Q: What does r2SCAN+rVV10 give for trigonal Ag2TeO2 (P321, no. 150)?
A: The average volume per atom is 20 Å³ per atom.